First-principles data

1. bare Cu(111), ordered monolayer of the carboxylic acid C7H5F9O2 (R-COOH → RCOO* + ½ H2, R = 1H,1H,2H,2H-perfluorohexyl), 2.6 molecules per nm², 1 per cell: rev-vdW-DF2 number of tail bonds in the gauche conformation 0 per cell, mean number of surface anchoring bonds 2 per molecule, avg. bond length, adsorbate O to substrate Cu 2.00 angstrom